Computed values

[HSE06] ScPt2Ni [P4/mmm, #123] (remark: without LO-TO splitting): top zone-centre optical mode = 250 cm-1
[AM05] TeSe3O [P1, #1]: electron band mass = 1.07 mₑ